Q: What does MACE-MPA-0 (machine-learned potential) give for orthorhombic Mo1 Nb1 W1 (space group Cmme, No. 67) (at p = 16 GPa)?
A: The enthalpy with the C2/m phase taken as zero is -3.05 meV per atom.